At the PET-MAD-S 1.6 (machine-learned potential) level, SnGeSeTe (space group No. 6) (remark: doubtful: it includes the strain energy of another functional's geometry) shows a ΔHf of -0.20 eV per atom.